First-principles data

compound	system	theory	HOMO energy at 0.45 Å [eV]	HOMO energy at 0.5 Å [eV]	HOMO energy at 0.6 Å [eV]	HOMO energy at 0.7 Å [eV]	HOMO energy at 0.8 Å [eV]	HOMO energy at 0.9 Å [eV]
an isolated pair of neutral Ir and Pt atoms	lowest electronic state found	scalar-relativistic r²SCAN	-3.49	-4.00	-4.65	-4.96	-5.24	-5.30